Relaxed structures from a DFT study of W substituting for Si at the coincidence interface of C54 TiSi2(001) with bcc Ta(110)

They can include metastable forms and reference structures, such as a clean host or a free molecule. Learned potentials proposed many of the starting structures, and made any amorphous part.

A periodic cell (Si71Ta60Ti36W), relaxed in r2SCAN with the first 33 atoms held:
168
Lattice="7.1153 4.1324 0 -7.2 12.3972 0 -0.6965 -0.1469 22.2986" pbc="T T T"
Ta 2.035 4.507 18.835
Ta 0.564 1.54 19.219
Ta -2.115 6.433 19.221
Ta 0.659 7.025 19.24
Ta 3.507 7.469 19.218
Ta -0.79 9.544 19.167
Ta -2.353 11.867 19.162
Ta -3.794 14.383 19.241
Ta -1.022 14.981 19.207
Ta -0.773 4.052 19.287
Ta 4.842 4.965 19.277
Ta -3.633 8.828 19.296
Ta 0.491 12.584 19.294
Ta 2.095 10.055 19.424
Ta -5.242 11.346 19.424
Si 4.44 3.232 21.324
Si -0.367 5.791 21.334
Si -2.848 10.268 21.32
Si -0.292 11.151 21.319
Si 2.057 1.671 21.457
Si -0.278 2.968 21.527
Ti 2.036 4.512 21.451
Si 4.355 6.055 21.519
Si -3.042 7.256 21.472
Si 2.013 7.353 21.452
Si -0.079 14.169 21.454
Ti -0.282 0.277 21.595
Ti -2.762 4.611 21.595
Ti -0.439 8.493 21.567
Ti -2.695 12.928 21.564
Ti -5.122 8.642 21.68
Si 1.973 9.988 21.915
Si -5.097 11.433 21.916
Si 3.973 3.993 1.302
Si 1.48 5.314 1.296
Ti -0.865 6.696 1.325
Ti -0.878 15.016 1.314
Ti 1.568 2.572 1.406
Si -0.778 3.958 1.387
Si 6.231 5.355 1.374
Ti 3.883 6.741 1.387
Si 1.527 8.107 1.367
Si -0.937 9.441 1.355
Si -0.809 12.278 1.353
Si -3.275 13.608 1.38
Si -3.209 8.123 1.475
Si 3.901 9.451 1.511
Ti -3.163 10.845 1.525
Ti 1.421 10.882 1.512
Si -5.638 12.263 1.523
Si 1.463 13.6 1.472
Ti 3.91 2.616 3.516
Si 1.559 4.005 3.528
Si 6.34 3.981 3.51
Si -0.898 5.315 3.537
Si 3.846 5.314 3.488
Ti 1.516 6.703 3.487
Si -0.828 8.106 3.492
Si 1.473 9.425 3.543
Ti -0.883 10.865 3.508
Si -0.919 13.615 3.485
Si 1.511 1.224 3.6
Ti -0.847 2.584 3.553
Ti -3.242 6.718 3.587
Si 3.933 8.1 3.571
Si -3.296 9.458 3.611
Ti -5.621 10.855 3.609
Si -3.24 12.286 3.579
Si 1.529 12.259 3.601
Ti 5.085 4.666 5.617
Si 2.725 6.052 5.64
Si 0.295 7.379 5.624
Si 0.34 10.204 5.613
Si -2.069 14.271 5.611
Si 0.369 1.906 5.721
Si -2.086 3.265 5.707
Si 2.672 3.262 5.667
Ti 0.324 4.655 5.722
Si -2.026 6.044 5.734
Si -4.42 7.437 5.708
Ti -2.031 8.795 5.675
Ti 2.687 8.773 5.677
Si -4.385 10.185 5.748
Si -6.879 11.528 5.71
Si -2.101 11.531 5.682
Ti -4.469 12.899 5.725
Ti 0.289 12.94 5.673
Si 5.184 3.217 7.637
Ti 0.364 8.842 7.726
Si 2.669 10.18 7.728
Si 2.753 1.921 7.83
Ti 2.542 4.686 7.796
Si 5.08 6.018 7.776
Si 0.219 6.123 7.811
Si 2.622 7.342 7.818
Si -2 7.45 7.786
Si -1.979 10.192 7.811
Si 0.258 11.553 7.774
Ti -2.046 12.965 7.838
Si 0.392 14.285 7.818
Ti 0.387 0.485 7.891
Si 0.233 3.218 7.908
Ti -4.352 8.764 7.893
Si -4.403 11.515 7.946
Ti -2.143 4.627 7.956
Si 3.991 3.843 9.536
W -3.288 6.835 9.789
Ti 3.885 6.432 9.949
Si 2.945 8.702 9.922
Ti 1.309 10.57 9.871
Ti -0.922 14.99 9.865
Ti 1.427 2.238 9.955
Si -1.099 5.932 10.047
Ti 1.014 7.164 9.951
Ti -2.744 11.265 9.986
Si 6.059 5.154 10.104
Si -5.531 11.9 10.124
Si -0.192 12.605 10.073
Si -3.295 13.827 10.128
Si -0.829 3.631 10.224
Si -0.808 9.211 10.201
Si 1.932 4.726 10.487
Si -4.002 9.048 10.496
Ta 4.195 3.587 12.06
Ta -5.953 9.884 12.112
Ta -2.85 4.907 12.192
Ta -1.568 7.784 12.198
Ta -0.232 10.967 12.214
Ta -1.629 13.412 12.231
Ta -1.458 2.379 12.35
Ta -0.019 5.464 12.33
Ta 1.321 8.596 12.274
Ta -7.215 12.355 12.265
Ta -4.421 12.908 12.261
Ta -4.474 7.367 12.397
Ta 1.37 3.05 12.471
Ta 2.771 6.155 12.456
Ta -3.01 10.338 12.482
Ta 0.631 1.408 14.645
Ta -0.772 3.956 14.641
Ta 2.084 4.504 14.641
Ta 4.91 5.029 14.579
Ta -2.222 6.423 14.575
Ta 0.63 7.022 14.604
Ta 3.535 7.602 14.642
Ta -0.862 9.433 14.597
Ta 1.995 9.999 14.634
Ta -5.164 11.347 14.604
Ta -2.291 11.937 14.617
Ta 0.559 12.488 14.574
Ta -3.703 14.404 14.565
Ta -0.877 14.939 14.568
Ta -3.715 8.882 14.661
Ta -1.498 2.426 16.93
Ta 1.317 2.917 16.868
Ta 4.199 3.507 16.867
Ta -2.915 4.938 16.917
Ta -0.089 5.494 16.898
Ta 2.813 6.084 16.864
Ta -1.52 7.937 16.893
Ta 1.336 8.565 16.92
Ta -3.02 10.395 16.917
Ta -0.128 10.994 16.909
Ta -7.293 12.32 16.893
Ta -4.458 12.838 16.922
Ta -1.602 13.443 16.869
Ta -4.411 7.392 16.965
Ta -5.851 9.864 16.959

A periodic cell (Si71Ta60Ti36W), relaxed in r2SCAN with the first 33 atoms held:
168
Lattice="7.1153 4.1324 0 -7.2 12.3972 0 -0.6965 -0.1469 22.2986" pbc="T T T"
Ta 2.035 4.507 18.835
Ta 0.564 1.54 19.219
Ta -2.115 6.433 19.221
Ta 0.659 7.025 19.24
Ta 3.507 7.469 19.218
Ta -0.79 9.544 19.167
Ta -2.353 11.867 19.162
Ta -3.794 14.383 19.241
Ta -1.022 14.981 19.207
Ta -0.773 4.052 19.287
Ta 4.842 4.965 19.277
Ta -3.633 8.828 19.296
Ta 0.491 12.584 19.294
Ta 2.095 10.055 19.424
Ta -5.242 11.346 19.424
Si 4.44 3.232 21.324
Si -0.367 5.791 21.334
Si -2.848 10.268 21.32
Si -0.292 11.151 21.319
Si 2.057 1.671 21.457
Si -0.278 2.968 21.527
Ti 2.036 4.512 21.451
Si 4.355 6.055 21.519
Si -3.042 7.256 21.472
Si 2.013 7.353 21.452
Si -0.079 14.169 21.454
Ti -0.282 0.277 21.595
Ti -2.762 4.611 21.595
Ti -0.439 8.493 21.567
Ti -2.695 12.928 21.564
Ti -5.122 8.642 21.68
Si 1.973 9.988 21.915
Si -5.097 11.433 21.916
Si 3.989 3.993 1.296
Si 1.494 5.318 1.293
Ti -0.854 6.697 1.323
Si -0.793 12.276 1.343
Ti -0.865 15.015 1.312
Ti 1.582 2.566 1.395
Si -0.767 3.954 1.378
Si 6.244 5.351 1.381
Ti 3.895 6.743 1.389
Si 1.54 8.109 1.368
Si -0.923 9.439 1.352
Si -3.261 13.61 1.376
Si -3.199 8.118 1.481
Si 3.907 9.454 1.517
Ti -3.151 10.838 1.521
Ti 1.432 10.877 1.517
Si -5.629 12.264 1.521
Si 1.476 13.6 1.471
Ti 3.959 2.612 3.509
Si 1.607 3.994 3.492
Si 6.388 3.98 3.515
Si -0.871 5.322 3.529
Si 3.893 5.312 3.489
Ti 1.551 6.701 3.486
Si -0.797 8.115 3.485
Ti -0.825 10.859 3.495
Si -0.868 13.608 3.482
Si 1.55 1.22 3.598
Ti -0.81 2.584 3.55
Ti -3.19 6.716 3.605
Si 3.965 8.099 3.585
Si 1.517 9.426 3.557
Si -3.241 9.457 3.625
Ti -5.577 10.855 3.604
Si -3.202 12.291 3.554
Si 1.587 12.268 3.598
Si 2.717 3.263 5.648
Ti 0.372 4.617 5.638
Ti 5.134 4.67 5.63
Si 2.767 6.044 5.626
Si 0.33 7.415 5.601
Si -2.026 11.554 5.611
Si -2.01 14.292 5.597
Si 0.415 1.908 5.709
Si -2.052 3.258 5.721
Si -4.419 7.389 5.69
Ti -1.994 8.738 5.703
Ti 2.721 8.769 5.706
Si -4.355 10.194 5.746
Si 0.379 10.21 5.652
Si -6.806 11.503 5.731
Ti -4.414 12.886 5.722
Ti 0.353 12.936 5.684
Si -1.949 6.009 5.771
Si 0.342 6.078 7.612
Si -1.91 10.257 7.643
Si 5.215 3.236 7.663
Si 2.804 1.923 7.796
Ti 2.592 4.681 7.792
Si 5.116 6.009 7.806
Si 2.627 7.314 7.833
Ti -4.255 8.727 7.812
Ti 0.403 8.845 7.773
Si 2.804 10.186 7.796
Si 0.33 11.56 7.828
Ti -1.998 12.993 7.768
Ti 0.408 0.524 7.854
Si 0.245 3.249 7.88
Si 0.456 14.244 7.869
Ti -2.077 4.627 8.007
Si -1.944 7.349 8.044
Si -4.222 11.516 7.97
Si 4.005 3.843 9.576
Ti 1.542 2.35 9.892
Ti 0.719 7.016 9.852
Si 2.849 8.732 9.861
W -4.991 10.017 9.94
Ti 1.551 10.82 9.899
Ti -2.213 11.363 9.886
Ti -0.948 14.962 9.905
Ti 3.881 6.486 9.965
Si 6.14 5.196 10.095
Si -3.035 8.492 10.149
Si -3.277 13.781 10.121
Si -0.817 3.827 10.233
Si -5.94 12.283 10.216
Si -1.822 6.144 10.276
Si -0.546 9.287 10.293
Si 0.045 12.728 10.306
Si 1.899 4.771 10.47
Ta 4.031 3.517 12.094
Ta -2.976 4.897 12.23
Ta 1.323 8.607 12.189
Ta -1.544 2.43 12.31
Ta -0.127 5.503 12.263
Ta -4.45 7.551 12.266
Ta -1.493 7.879 12.266
Ta -3.035 10.315 12.268
Ta -0.172 10.987 12.294
Ta -4.495 12.868 12.251
Ta -1.703 13.389 12.274
Ta 1.257 3.072 12.442
Ta -6.025 9.973 12.375
Ta -7.415 12.374 12.402
Ta 2.699 6.143 12.456
Ta -0.837 3.993 14.622
Ta 2.018 4.524 14.624
Ta 4.829 5.049 14.584
Ta -2.263 6.447 14.596
Ta 0.587 7.053 14.583
Ta 3.472 7.634 14.619
Ta -3.757 8.913 14.596
Ta -0.869 9.472 14.606
Ta 1.977 10.064 14.591
Ta -2.349 11.916 14.6
Ta -3.783 14.402 14.561
Ta -0.958 14.932 14.642
Ta 0.565 1.451 14.669
Ta -5.189 11.399 14.665
Ta 0.506 12.48 14.656
Ta 2.776 6.096 16.85
Ta -1.536 2.45 16.93
Ta 1.274 2.938 16.865
Ta 4.162 3.513 16.868
Ta -2.948 4.953 16.911
Ta -0.123 5.512 16.89
Ta -4.421 7.402 16.948
Ta -1.539 7.954 16.886
Ta 1.319 8.578 16.918
Ta -3.037 10.399 16.909
Ta -0.141 10.998 16.917
Ta -7.337 12.342 16.922
Ta -4.487 12.846 16.936
Ta -1.635 13.443 16.889
Ta -5.869 9.876 16.978

A periodic cell (Si71Ta60Ti36W), relaxed in r2SCAN with the first 33 atoms held:
168
Lattice="7.1153 4.1324 0 -7.2 12.3972 0 -0.6965 -0.1469 22.2986" pbc="T T T"
Ta 2.035 4.507 18.835
Ta 0.564 1.54 19.219
Ta -2.115 6.433 19.221
Ta 0.659 7.025 19.24
Ta 3.507 7.469 19.218
Ta -0.79 9.544 19.167
Ta -2.353 11.867 19.162
Ta -3.794 14.383 19.241
Ta -1.022 14.981 19.207
Ta -0.773 4.052 19.287
Ta 4.842 4.965 19.277
Ta -3.633 8.828 19.296
Ta 0.491 12.584 19.294
Ta 2.095 10.055 19.424
Ta -5.242 11.346 19.424
Si 4.44 3.232 21.324
Si -0.367 5.791 21.334
Si -2.848 10.268 21.32
Si -0.292 11.151 21.319
Si 2.057 1.671 21.457
Si -0.278 2.968 21.527
Ti 2.036 4.512 21.451
Si 4.355 6.055 21.519
Si -3.042 7.256 21.472
Si 2.013 7.353 21.452
Si -0.079 14.169 21.454
Ti -0.282 0.277 21.595
Ti -2.762 4.611 21.595
Ti -0.439 8.493 21.567
Ti -2.695 12.928 21.564
Ti -5.122 8.642 21.68
Si 1.973 9.988 21.915
Si -5.097 11.433 21.916
Si 3.984 4.005 1.294
Si 1.49 5.329 1.288
Ti -0.853 6.714 1.322
Si -0.797 12.281 1.348
Ti -0.869 15.024 1.307
Ti 1.58 2.581 1.39
Si -0.77 3.97 1.382
Si 6.244 5.372 1.369
Ti 3.893 6.756 1.392
Si 1.539 8.126 1.368
Si -0.923 9.457 1.361
Si -3.265 13.614 1.377
Si -3.199 8.127 1.481
Si 3.91 9.468 1.521
Ti -3.153 10.847 1.521
Ti 1.433 10.889 1.516
Si -5.631 12.275 1.516
Si 1.469 13.604 1.467
Ti -0.835 2.602 3.546
Ti 3.928 2.626 3.504
Si 1.589 4.014 3.489
Si 6.336 4.001 3.492
Si -0.886 5.339 3.523
Si 3.87 5.327 3.487
Ti 1.536 6.715 3.475
Si -0.812 8.134 3.493
Ti -0.849 10.881 3.523
Si -0.898 13.629 3.474
Si 1.524 1.244 3.58
Ti -3.208 6.733 3.612
Si 3.943 8.117 3.596
Si 1.504 9.441 3.564
Si -3.249 9.467 3.621
Ti -5.598 10.867 3.592
Si -3.216 12.295 3.56
Si 1.57 12.273 3.593
Ti 0.359 4.644 5.635
Ti 5.102 4.695 5.626
Si 2.75 6.07 5.619
Si 0.324 7.44 5.589
Si 0.372 10.233 5.642
Si -6.854 11.601 5.636
Ti 0.31 12.955 5.638
Si -2.046 14.297 5.601
Si 0.395 1.946 5.706
Si -2.06 3.291 5.73
Si 2.692 3.276 5.655
Si -4.429 7.444 5.714
Ti -2.005 8.781 5.714
Ti 2.72 8.821 5.729
Si -4.37 10.2 5.718
Si -2.083 11.552 5.677
Ti -4.438 12.934 5.681
Si -1.941 6.042 5.759
Si 0.324 6.11 7.597
Si 5.146 3.241 7.651
Ti 0.469 8.882 7.75
Si 0.295 14.378 7.678
Si 2.765 1.927 7.818
Ti 2.577 4.7 7.79
Si 5.095 6.034 7.807
Si 2.637 7.327 7.828
Si -1.897 10.276 7.824
Si 2.831 10.294 7.834
Si -4.447 11.555 7.826
Si 0.379 11.601 7.791
Ti -2.048 12.973 7.83
Ti 0.363 0.528 7.855
Si 0.234 3.275 7.894
Ti -4.179 8.803 7.853
Ti -2.079 4.686 8.027
Si -1.785 7.455 8.085
Si 3.996 3.858 9.578
Si -5.723 9.508 9.601
Ti 0.711 7.028 9.848
Si 2.728 8.761 9.821
Ti 1.46 2.297 9.932
Ti -3.218 11.071 9.949
Ti -0.903 14.934 9.863
Ti 3.864 6.534 9.968
W -1.216 9.173 10.049
Ti 1.524 10.935 9.957
Si -0.749 12.142 10.02
Si 6.099 5.197 10.074
Si -5.676 12.031 10.121
Si -3.258 13.764 10.112
Si -0.821 3.877 10.233
Si -1.783 6.301 10.28
Si 1.902 4.759 10.458
Si -3.661 8.583 10.549
Ta 4.135 3.505 12.079
Ta -5.838 9.863 12.093
Ta -2.912 4.846 12.152
Ta 1.332 8.567 12.173
Ta -0.269 10.875 12.243
Ta -1.482 2.401 12.284
Ta -0.085 5.494 12.277
Ta -1.533 7.868 12.346
Ta -7.281 12.326 12.284
Ta -4.458 12.887 12.256
Ta -1.634 13.386 12.258
Ta 1.312 3.065 12.454
Ta 2.741 6.112 12.458
Ta -4.454 7.234 12.517
Ta -3.044 10.283 12.512
Ta 0.602 1.408 14.632
Ta -0.79 3.952 14.609
Ta 2.064 4.494 14.618
Ta 4.884 5.026 14.559
Ta -2.236 6.383 14.616
Ta 0.626 7.009 14.583
Ta 3.514 7.587 14.622
Ta -5.184 11.331 14.595
Ta -2.323 11.94 14.637
Ta 0.523 12.457 14.578
Ta -3.732 14.4 14.556
Ta -0.912 14.938 14.578
Ta -3.743 8.861 14.718
Ta -0.862 9.454 14.653
Ta 1.957 9.964 14.675
Ta -1.506 2.423 16.921
Ta 1.302 2.917 16.861
Ta 4.183 3.507 16.867
Ta -2.923 4.922 16.922
Ta -0.101 5.484 16.891
Ta 2.805 6.075 16.853
Ta -1.528 7.93 16.911
Ta 1.326 8.547 16.933
Ta -3.043 10.402 16.933
Ta -0.143 11.001 16.926
Ta -7.312 12.322 16.889
Ta -4.476 12.84 16.92
Ta -1.615 13.45 16.875
Ta -4.421 7.378 16.993
Ta -5.866 9.863 16.954

A slab (Si71Ta60Ti36W), relaxed in r2SCAN with the first 33 atoms held:
168
Lattice="7.1153 4.1324 0 -7.2 12.3972 0 0 0 33.49" pbc="T T F"
Ta 2.035 4.507 12.971
Ta -0.79 9.544 13.303
Ta -2.353 11.867 13.297
Ta -1.022 14.981 13.343
Ta 0.564 1.54 13.354
Ta 3.406 1.986 13.377
Ta -0.773 4.052 13.422
Ta 4.842 4.965 13.412
Ta -2.115 6.433 13.356
Ta 0.659 7.025 13.376
Ta 3.507 7.469 13.354
Ta -3.633 8.828 13.431
Ta 0.491 12.584 13.43
Ta 2.095 10.055 13.56
Ta -5.242 11.346 13.56
Si 4.44 3.232 15.46
Si -0.367 5.791 15.47
Si -2.848 10.268 15.456
Si -0.292 11.151 15.455
Si 2.057 1.671 15.593
Ti 2.036 4.512 15.587
Si -3.042 7.256 15.608
Si 2.013 7.353 15.588
Si -0.079 14.169 15.589
Si -0.278 2.968 15.663
Ti 6.833 4.409 15.73
Si 4.355 6.055 15.655
Ti -0.439 8.493 15.702
Ti 4.353 8.743 15.731
Ti -2.695 12.928 15.699
Ti 1.993 12.774 15.815
Si 1.973 9.988 16.05
Si -5.097 11.433 16.051
Ta 1.314 2.972 6.508
Ta 4.163 3.527 6.511
Ta -0.1 5.485 6.513
Ta 2.75 6.04 6.508
Ta 5.589 6.573 6.518
Ta -1.557 7.955 6.532
Ta 1.311 8.522 6.531
Ta 4.159 9.088 6.517
Ta -2.995 10.423 6.543
Ta -0.142 10.983 6.543
Ta 2.704 11.539 6.54
Ta -4.448 12.886 6.53
Ta -1.58 13.453 6.53
Ta 1.274 14.001 6.538
Ta -0.18 16.454 6.515
Ta 0.605 1.456 8.72
Ta -0.818 3.962 8.71
Ta 2.032 4.506 8.686
Ta 4.882 5.05 8.708
Ta -2.239 6.445 8.747
Ta 0.606 7.007 8.72
Ta 3.459 7.557 8.721
Ta -0.834 9.473 8.749
Ta -2.303 11.934 8.747
Ta -3.742 14.402 8.718
Ta -0.898 14.964 8.743
Ta -3.698 8.911 8.771
Ta 2.022 10.036 8.767
Ta -5.159 11.373 8.764
Ta 0.561 12.497 8.77
Ta 1.278 2.922 10.995
Ta 4.162 3.523 11.012
Ta 6.998 4.078 11.043
Ta -0.098 5.489 11.017
Ta 2.787 6.09 10.993
Ta 5.591 6.574 11.049
Ta -1.533 7.944 11.043
Ta 4.183 9.068 11.048
Ta -1.605 13.462 11.037
Ta 1.332 8.557 11.071
Ta -3.012 10.414 11.061
Ta -0.126 10.993 11.063
Ta 2.705 11.528 11.11
Ta -4.469 12.851 11.069
Ta 1.272 14.013 11.109
Si 3.28 3.845 17.74
Si 0.788 5.175 17.737
Ti -1.574 14.866 17.747
Ti 0.874 2.433 17.838
Si -1.467 3.822 17.821
Si 5.54 5.21 17.806
Ti -1.553 6.551 17.764
Ti 3.196 6.599 17.831
Si 0.841 7.96 17.807
Si -1.628 9.29 17.795
Si -1.501 12.131 17.789
Si -3.973 13.462 17.811
Si -3.9 7.97 17.914
Ti 0.727 10.732 17.946
Si -6.336 12.119 17.948
Si 0.766 13.455 17.897
Si 3.204 9.31 17.957
Ti -3.858 10.689 17.957
Si 5.635 3.84 19.94
Si 3.173 5.156 19.93
Ti 0.843 6.561 19.942
Si -1.509 7.964 19.936
Si -1.623 13.47 19.927
Si 0.821 1.081 20.009
Ti 3.22 2.46 19.953
Si 0.865 3.868 19.964
Si -1.586 5.175 19.991
Ti 5.578 6.571 19.972
Si 3.254 7.957 20.028
Si 0.807 9.283 19.991
Ti -1.555 10.714 19.951
Ti 3.199 10.716 20.045
Si -3.916 12.136 19.998
Si 0.84 12.123 20.015
Ti 0.809 14.842 20.025
Si -3.948 9.311 20.06
Si -0.325 1.76 22.103
Si 1.986 3.127 22.092
Ti 4.389 4.486 22.09
Si 2.062 5.876 22.08
Si 4.36 7.212 22.148
Si -0.369 7.295 22.057
Ti 2.04 8.658 22.14
Si -5.069 10.037 22.148
Si -0.327 10.065 22.058
Si -2.795 11.366 22.099
Si 1.937 11.442 22.13
Ti -5.161 12.756 22.112
Ti -0.401 12.791 22.088
Si -2.754 14.147 22.097
Si -0.463 15.504 22.089
Ti -0.357 4.538 22.168
Si -2.665 5.902 22.174
Ti -2.708 8.602 22.152
Si 2.037 1.761 24.226
Si 4.334 3.094 24.239
Ti 6.775 4.463 24.217
Si -0.643 6.156 24.206
Si 1.913 7.119 24.225
Ti -0.124 8.776 24.176
Si -2.616 10.014 24.219
Si 2.491 10.307 24.201
Si -0.33 11.429 24.215
Si -0.362 14.163 24.222
Si -0.386 3.073 24.256
Ti 1.975 4.496 24.275
Si 4.442 5.821 24.272
Si -5.187 11.384 24.286
Ti -2.759 12.738 24.286
Ti 2.032 12.835 24.315
Ti 4.382 8.569 24.354
W -2.643 7.712 25.386
Si 2.312 8.685 26.034
Ti -3.809 10.721 26.335
Ti 0.956 10.775 26.295
Si -4.167 13.46 26.344
Ti -1.679 14.688 26.33
Ti 0.779 2.296 26.392
Si -1.559 3.342 26.398
Si 3.166 3.663 26.402
Si 5.544 4.901 26.403
Si -1.626 5.688 26.437
Ti 3.148 6.314 26.383
Ti 0.257 7.299 26.387
Si -6.373 12.031 26.424
Si -1.381 11.953 26.365
Si 0.687 13.576 26.414
Si -1.265 9.47 26.506
Si 0.963 4.796 26.819
Si -4.456 8.374 27.088

A slab (Si71Ta60Ti36W), relaxed in r2SCAN with the first 33 atoms held:
168
Lattice="7.1153 4.1324 0 -7.2 12.3972 0 0 0 33.49" pbc="T T F"
Ta 2.035 4.507 12.971
Ta -0.79 9.544 13.303
Ta -2.353 11.867 13.297
Ta -1.022 14.981 13.343
Ta 0.564 1.54 13.354
Ta 3.406 1.986 13.377
Ta -0.773 4.052 13.422
Ta 4.842 4.965 13.412
Ta -2.115 6.433 13.356
Ta 0.659 7.025 13.376
Ta 3.507 7.469 13.354
Ta -3.633 8.828 13.431
Ta 0.491 12.584 13.43
Ta 2.095 10.055 13.56
Ta -5.242 11.346 13.56
Si 4.44 3.232 15.46
Si -0.367 5.791 15.47
Si -2.848 10.268 15.456
Si -0.292 11.151 15.455
Si 2.057 1.671 15.593
Ti 2.036 4.512 15.587
Si -3.042 7.256 15.608
Si 2.013 7.353 15.588
Si -0.079 14.169 15.589
Si -0.278 2.968 15.663
Ti 6.833 4.409 15.73
Si 4.355 6.055 15.655
Ti -0.439 8.493 15.702
Ti 4.353 8.743 15.731
Ti -2.695 12.928 15.699
Ti 1.993 12.774 15.815
Si 1.973 9.988 16.05
Si -5.097 11.433 16.051
Ta 1.315 2.973 6.507
Ta 4.164 3.528 6.511
Ta -0.099 5.486 6.513
Ta 2.75 6.041 6.507
Ta 5.59 6.573 6.518
Ta -1.557 7.955 6.532
Ta 1.312 8.522 6.531
Ta 4.16 9.089 6.516
Ta -2.995 10.424 6.543
Ta -0.142 10.983 6.543
Ta 2.704 11.539 6.539
Ta -4.447 12.887 6.529
Ta -1.579 13.453 6.53
Ta 1.275 14.002 6.538
Ta -0.18 16.454 6.515
Ta 0.606 1.457 8.719
Ta -0.817 3.963 8.709
Ta 2.033 4.507 8.686
Ta 4.882 5.051 8.707
Ta -2.239 6.445 8.746
Ta 0.606 7.007 8.72
Ta 3.459 7.557 8.721
Ta -0.834 9.474 8.749
Ta -2.303 11.934 8.747
Ta -3.742 14.402 8.717
Ta -0.897 14.964 8.742
Ta -3.698 8.911 8.771
Ta 2.022 10.036 8.766
Ta -5.159 11.373 8.764
Ta 0.561 12.497 8.77
Ta 1.278 2.922 10.994
Ta 4.162 3.523 11.012
Ta 6.998 4.079 11.043
Ta -0.098 5.489 11.016
Ta 2.788 6.09 10.993
Ta 5.591 6.575 11.048
Ta -1.533 7.944 11.041
Ta 4.182 9.069 11.048
Ta -1.605 13.463 11.036
Ta 1.333 8.558 11.07
Ta -3.012 10.413 11.061
Ta -0.126 10.994 11.063
Ta 2.705 11.528 11.11
Ta -4.468 12.851 11.068
Ta 1.272 14.013 11.108
Si 3.285 3.851 17.734
Si 0.793 5.181 17.736
Ti 0.881 2.428 17.829
Si -1.47 3.816 17.807
Si 5.542 5.21 17.802
Ti -1.556 6.558 17.76
Ti 3.197 6.6 17.822
Si 0.843 7.964 17.814
Si -1.628 9.291 17.796
Si -1.502 12.126 17.791
Si -3.969 13.456 17.811
Ti -1.572 14.865 17.756
Si -3.901 7.971 17.914
Si 0.768 13.445 17.911
Si 3.205 9.31 17.953
Ti -3.858 10.689 17.956
Ti 0.728 10.728 17.959
Si -6.332 12.114 17.951
Ti 3.232 2.467 19.936
Si 5.648 3.846 19.945
Si 0.89 3.855 19.938
Si 3.178 5.173 19.932
Si -1.515 7.952 19.942
Si -1.608 13.464 19.936
Si 0.832 1.078 20.008
Si -1.577 5.184 19.95
Ti 0.835 6.557 19.951
Ti 5.593 6.579 19.966
Si 3.237 7.947 20.008
Si -3.972 9.307 20.047
Si 0.78 9.284 20.006
Ti -1.565 10.709 19.955
Ti 3.179 10.71 20.043
Si -3.911 12.136 19.999
Ti 0.805 14.844 20.036
Si 0.844 12.111 20.057
Si -0.299 1.779 22.111
Si 2.004 3.118 22.087
Ti -0.326 4.51 22.078
Ti 4.403 4.524 22.078
Si -2.673 5.883 22.124
Si 2.073 5.92 22.101
Si -0.37 7.254 22.083
Si 4.379 7.264 22.103
Ti -2.723 8.628 22.117
Ti 2.022 8.662 22.122
Si -0.333 10.056 22.11
Si -2.794 11.351 22.096
Ti -5.14 12.774 22.115
Ti -0.415 12.795 22.129
Si -2.751 14.173 22.053
Si -0.449 15.551 22.115
Si -5.099 10.006 22.158
Si 1.942 11.381 22.178
Si 2.101 1.768 24.243
Si -0.375 3.118 24.222
Si 4.402 3.119 24.202
Si -0.252 5.901 24.223
Si 4.399 5.91 24.209
Si -2.859 7.25 24.208
Ti -0.402 8.633 24.229
Ti -2.786 12.781 24.184
Si -0.393 14.203 24.241
Ti 2.028 4.488 24.253
Ti 6.819 4.535 24.293
Si 1.965 7.264 24.258
Ti 4.367 8.643 24.301
Si -2.68 10.015 24.291
Si -5.145 11.372 24.257
Si -0.462 11.395 24.279
Ti 1.961 12.775 24.326
Si 1.955 9.953 24.392
W -1.605 6.491 26.151
Ti 0.877 2.462 26.335
Si 3.333 3.781 26.293
Si 5.465 5.308 26.324
Si -1.31 3.902 26.366
Ti 3.25 6.578 26.374
Si -3.76 7.89 26.434
Ti -3.91 10.623 26.38
Si -6.14 12.048 26.383
Si -1.687 12.204 26.395
Si -3.919 13.43 26.398
Si 0.606 13.595 26.367
Ti -1.599 14.924 26.385
Si 0.77 5.38 26.482
Ti 0.892 8.028 26.499
Ti 0.756 10.921 26.461
Si -1.522 9.101 26.563
Si 3.118 9.437 26.621
